Calculated properties

1. dried amorphous SiO2, with strained, exposed Si and 1.4 free OH per nm², Si atom (bonded to 3 O and C, and to O of the surface) of intact adsorbed Si(nPr)(OMe)3, coverage 0.69 per nm²: r²SCAN on r²SCAN+rVV10 geometries (remark: one small patch, and a learned potential made the glass; the surface is metastable, as it has a lower form) Bader charge of Si (ground state) 3.08 e, Bader charge of Si (with the core hole, counting its charge) 2.84 e, adsorbate's gain of Bader electrons with the core hole (which overstates the charge transfer) 0.23
2. (0001) surface of β-Si3N4 with NH2 and NH coverages of 6.0 and 6.0 nm⁻², surface Si atom (bonded to 3 N, and to O of the adsorbate; 1.4 Å below the adsorbate-free surface's top heavy atom) beside reacted atomic O (turned into H2NO (with NH2 from the slab, on Si)), coverage 0.67 × 10¹⁴ cm⁻²: r²SCAN on r²SCAN+rVV10 geometries (remark: other products may be lower) Bader charge of Si (ground state) 3.11 e, Bader charge of Si (with the core hole, counting its charge) 3.14 e